{"compound": "3C-SiC", "space_group": "F-43m", "system": "Al on Si's site next to B on C's site, 3C polytype, charge -1, spin 1/2, about C3v symmetry, nucleus: Si with 4 C at 1.87 to 1.89 Å, 4.66 Å from the atom with the most spin, mean of 3 alike", "method": "PBEsol on HSE06 geometries", "remark": "the isotropic part lacks core polarization", "isotropic ²⁹Si hyperfine coupling a [MHz]": -4.76, "axial ²⁹Si hyperfine coupling b (A∥ = a + 2b) [MHz]": -1.18}